formula & space group & functional & computed VBM–CBM gap [eV] \\
\hline
orthorhombic Sr$_{3}$MgGeN$_{4}$ & Pnna, No. 52 & evGW0 & 2.96 \\